First-principles data

GW (G0W0 from PBE) gives Al4PAs3 [Amm2] a theoretical band gap of 1.91 eV.
LDA gives TiSnS3Se [P3m1] a formation energy of -0.91 eV per atom.
PBEsol predicts that ordered HgS₀.₅Te₀.₅ [P3m1] has a shear modulus (Hill average) of 13.71 GPa, a Young's modulus (Hill average) of 37.54 GPa, an elastic constant C11 of 66.40 GPa, an elastic constant C12 of 40.74 GPa, an elastic constant C13 of 34.28 GPa and an elastic constant C33 of 77.46 GPa.
GFN1-xTB (tight binding) predicts that AlB7N8 [Imm2] (remark: doubtful: it relaxed to a cell whose proportions differ from the given one's by over 8%) has a volume of 10.7 Å³ per atom.
B3PW91 predicts that ordered Ge₀.₂₅Si₀.₇₅ [R3m] (at 4 GPa) has a theoretical band gap of 1.58 eV.
PBE predicts that L21 MnNi₂Si has a volume of 11.6 Å³ per atom.
r2SCAN gives GeZrO4 [P21/m] a theoretical smallest direct gap of 4.452 eV.
MACE-MPA-0 (machine-learned potential) gives Ag9In2Ga [P2/m] (remark: doubtful) a volume of 18.6 Å³ per atom.